First-principles data

| Formula | Space group | System | Method | Density of states within about 0.2 eV of the Fermi level [states/eV per atom] |
|---|---|---|---|---|
| ordered Cd0.25Hg0.5Zn0.25Te | R3m | at the lattice parameters of PbHg2ZnTe4 | r²SCAN | 0.511 |